{"compound": "trigonal ordered CrMo0.75W0.25N2", "space_group": "No. 164", "method": "PET-OMat-S (machine-learned potential)", "elastic constant C44 [GPa]": 248.8, "highest zone-centre vibration of the computed cell [cm⁻¹]": 616.2, "Poisson's ratio (Hill average)": 0.221, "longitudinal speed of sound in a polycrystal [km/s]": 7.641, "transverse speed of sound in a polycrystal [km/s]": 4.576, "elastic Debye temperature [K]": 717.3}
{"compound": "trigonal ordered CdSe0.5Te0.5", "space_group": "No. 156", "method": "Stillinger-Weber (force field)", "elastic constant C44 [GPa]": 22.52, "Poisson's ratio (Hill average)": 0.281, "longitudinal speed of sound in a polycrystal [km/s]": 3.701, "transverse speed of sound in a polycrystal [km/s]": 2.042, "elastic Debye temperature [K]": 216.3}
{"compound": "rhombohedral YbBaPBr", "space_group": "No. 160", "method": "PET-OMat-S (machine-learned potential)", "remark": "doubtful: it relaxed to a cell whose proportions differ from the given one's by over 8%", "elastic constant C44 [GPa]": 17.02}
{"compound": "hexagonal TiSiC2", "space_group": "No. 186", "method": "SevenNet-0 (machine-learned potential)", "elastic constant C44 [GPa]": 62.62, "Poisson's ratio (Hill average)": 0.342, "longitudinal speed of sound in a polycrystal [km/s]": 8.893, "transverse speed of sound in a polycrystal [km/s]": 4.359, "elastic Debye temperature [K]": 643.9}
{"compound": "ThGeO4", "space_group": "I41/amd", "method": "DFT (PBEsol)", "elastic constant C44 [GPa]": 52.28, "Poisson's ratio (Hill average)": 0.352, "longitudinal speed of sound in a polycrystal [km/s]": 5.779, "transverse speed of sound in a polycrystal [km/s]": 2.764, "elastic Debye temperature [K]": 381.6}
{"compound": "rhombohedral PtNiCo6Si8", "space_group": "No. 146", "method": "MACE-MPA-0 (machine-learned potential)", "elastic constant C44 [GPa]": 90.74, "highest zone-centre vibration of the computed cell [cm⁻¹]": 410.6, "energy of mixing from Co3PtSi4 and Co3NiSi4 in the R3 structure [meV/atom]": 4.123}
{"compound": "Ag4AlGa3O8", "space_group": "R-3m", "method": "DFT (PBEsol)", "elastic constant C44 [GPa]": 17.11, "energy of mixing from AgGaO2 and AgAlO2 in the R-3m structure [meV/atom]": 4.561, "Poisson's ratio (Hill average)": 0.352}
{"compound": "rhombohedral BiSbI6", "space_group": "No. 148", "method": "PET-OMat-S+D3(BJ) (machine-learned potential)", "elastic constant C44 [GPa]": 5.75, "highest zone-centre vibration of the computed cell [cm⁻¹]": 164.9, "energy of mixing from BiI3 and SbI3 in the R-3 structure [meV/atom]": 0.647}
{"compound": "rhombohedral Cu3Co", "space_group": "No. 166", "method": "MACE-MPA-0 (machine-learned potential)", "elastic constant C44 [GPa]": 45.11}
{"compound": "NiCu2Al", "space_group": "P3m1", "method": "MACE-MPA-0 (machine-learned potential)", "elastic constant C44 [GPa]": 56.32, "Poisson's ratio (Hill average)": 0.329, "longitudinal speed of sound in a polycrystal [km/s]": 5.351, "transverse speed of sound in a polycrystal [km/s]": 2.704, "elastic Debye temperature [K]": 390.6}
{"compound": "Ti4CoAlN2", "space_group": "P-6m2", "method": "PET-OMat-S (machine-learned potential)", "elastic constant C44 [GPa]": 71.36, "Poisson's ratio (Hill average)": 0.276, "longitudinal speed of sound in a polycrystal [km/s]": 7.413, "transverse speed of sound in a polycrystal [km/s]": 4.126, "elastic Debye temperature [K]": 589.8}
{"compound": "trigonal Al2GaP3", "space_group": "No. 156", "method": "DFT-LDA", "elastic constant C44 [GPa]": 45.36}
{"compound": "rhombohedral CrMoB4", "space_group": "No. 166", "method": "SevenNet-l3i5 (machine-learned potential)", "elastic constant C44 [GPa]": 137.9}
{"compound": "trigonal NiPd5", "space_group": "No. 164", "method": "PET-OMat-S (machine-learned potential)", "elastic constant C44 [GPa]": 41.23, "Poisson's ratio (Hill average)": 0.371, "longitudinal speed of sound in a polycrystal [km/s]": 4.476, "transverse speed of sound in a polycrystal [km/s]": 2.030, "elastic Debye temperature [K]": 278.4}
{"compound": "rhombohedral AlInCdO4", "space_group": "No. 160", "method": "MACE-MPA-0+D3(BJ) (machine-learned potential)", "elastic constant C44 [GPa]": 24.22, "Poisson's ratio (Hill average)": 0.381, "longitudinal speed of sound in a polycrystal [km/s]": 5.778, "transverse speed of sound in a polycrystal [km/s]": 2.533, "elastic Debye temperature [K]": 367.6}
{"compound": "tetragonal ordered MgSn0.5Si0.5N2", "space_group": "No. 82", "method": "PET-OMat-S (machine-learned potential)", "elastic constant C44 [GPa]": 118.0}
{"compound": "rhombohedral Zr4HfCN4", "space_group": "No. 160", "method": "MACE-MPA-0 (machine-learned potential)", "elastic constant C44 [GPa]": 165.4}
{"compound": "tetragonal PtNiHf2Ge2", "space_group": "No. 115", "method": "PET-OMat-S (machine-learned potential)", "elastic constant C44 [GPa]": 77.81, "highest zone-centre vibration of the computed cell [cm⁻¹]": 242.8}
{"compound": "trigonal ordered Mg0.5Zn0.5Se", "space_group": "No. 156", "method": "PET-OMat-S+D3(BJ) (machine-learned potential)", "elastic constant C44 [GPa]": 15.46}
{"compound": "HfZrSiGeO8", "space_group": "I-4m2", "method": "MACE-MPA-0 (machine-learned potential)", "elastic constant C44 [GPa]": 82.09, "highest zone-centre vibration of the computed cell [cm⁻¹]": 921.0, "energy of mixing from HfZrSi2O8 and HfZrGe2O8 in the I-4m2 structure [meV/atom]": 3.912, "Poisson's ratio (Hill average)": 0.313, "longitudinal speed of sound in a polycrystal [km/s]": 7.241, "transverse speed of sound in a polycrystal [km/s]": 3.776}
{"compound": "MgZn4Te5", "space_group": "R3m", "method": "PET-OMAD-S (machine-learned potential)", "elastic constant C44 [GPa]": 16.65}
{"compound": "rhombohedral AlGaAu", "space_group": "No. 166", "method": "PET-MAD-S 1.6 (machine-learned potential)", "elastic constant C44 [GPa]": 23.53}
{"compound": "trigonal Zr2HfCN2", "space_group": "No. 164", "method": "PET-OMat-S (machine-learned potential)", "elastic constant C44 [GPa]": 159.7, "Poisson's ratio (Hill average)": 0.233, "longitudinal speed of sound in a polycrystal [km/s]": 6.890, "transverse speed of sound in a polycrystal [km/s]": 4.063, "elastic Debye temperature [K]": 580.1}
{"compound": "Ga5AsSb4", "space_group": "I-4m2", "method": "PET-MAD-S 1.6 (machine-learned potential)", "elastic constant C44 [GPa]": 42.15, "Poisson's ratio (Hill average)": 0.242, "Vickers hardness (empirical estimate) [GPa]": 4.872, "longitudinal speed of sound in a polycrystal [km/s]": 4.163, "transverse speed of sound in a polycrystal [km/s]": 2.428, "elastic Debye temperature [K]": 265.2}